First-principles data

1. CsCdAs in C2/m: PET-MAD-S 1.6 (machine-learned potential) (remark: doubtful: it relaxed to a cell whose proportions differ from the given one's by over 8%) incompressibility 19 GPa
2. trigonal Ge2NiF6 in P-3: HSE calculated band gap 4.99 eV
3. AgCuFe2O4 in P-6m2: r²SCAN (remark: doubtful: it relaxed to a cell whose proportions differ from the given one's by over 8%; without LO-TO splitting) maximum zone-center phonon frequency (no LO-TO splitting) 703 1/cm
4. trigonal TiSnTaS6 in P3m1: r2SCAN+D3(BJ) mean atomic volume 20.5 A^3/atom
5. B3 BeTe, shear strain of +6.75% between the [110] and [001] directions: PBEsol+D3(BJ) E_strained − E_unstrained 16.14 meV atom⁻¹, shear component of the stress tensor 3.596 GPa
6. tetragonal HfTi2In in P4/mmm: optB88-vdW formation energy from the elements -0.10 eV per atom
7. Sb2AsS2 in C2/m: HSE06+D3(BJ) formation energy from the elements -0.28 eV per atom
8. Rb2LiGaF6 in Fm-3m: r²SCAN formation energy from the elements -3.09 eV per atom
9. MnPdNi2 in P4/mmm: HSE (remark: doubtful: it relaxed to a cell whose proportions differ from the given one's by over 8%) formation energy from the elements -0.38 eV per atom
10. Zr3CN2 in P-3m1: GGA-PBEsol ρ(300 K) 13.5 micro-ohm cm
11. monoclinic GaGe3C3N in Pm, lattice fixed to that of GaSi3C3N: AM05 orientationally averaged electronic relative permittivity εr,∞ 6.791, directionally averaged long-wavelength refractive index 2.606
12. orthorhombic RbCa3ZnPAs2 in Pmm2: HSE mean atomic volume 31.6 A^3/atom